| compound | space group | functional | Ni 3d orbital occupancy per atom | occupied Ni 3d band centre relative to EF [eV] | Pt 5d orbital occupancy per atom | occupied Pt 5d band centre relative to EF [eV] | Ga 4s orbital occupancy per atom | occupied Ga 4s band centre relative to EF [eV] |
|---|---|---|---|---|---|---|---|---|
| Ni5Pt2GaSi2 | P4/mbm | r²SCAN | 8.9 | -2.14 | 9.0 | -4.16 | 1.3 | -7.36 |